Simulation summary

HfSn3S4Se4 in Cm
functional: DFT (LDA)
directional harmonic mean hole mass ⟨1/mh*⟩⁻¹: 0.436 m_e

β-TeI, 2D form, 2L
functional: rVV10
directional harmonic mean hole mass ⟨1/mh*⟩⁻¹: 1.396 m_e